First-principles data

We ran transition-state theory on rev-vdW-DF2//r2SCAN+rVV10 (no better than guessing on published processes) on the initial uptake of tricarbonyl(1,3-cyclohexadiene)ruthenium after the inhibitor butylphosphonic acid (100 Pa; a full layer wherever it stays) on clean Ru(0001) compared with amorphous SiO2 with an OH density of 4.1 nm⁻² (P_prec = 10 Pa) (remark: this method missed its lab check on sticking probabilities; first steps on ideal surfaces, not a film's selectivity; one patch of a glass that a learned potential made; the slab has a lower form; this approach missed its lab check on selectivity; uptake on Ru(0001) is rough; uptake on SiO2 is rough) and found that its log10(R_Ru(0001)/R_SiO2) for uptake at 150 °C is -55.8 and its log10(R_Ru(0001)/R_SiO2) for uptake at 250 °C is -45.9.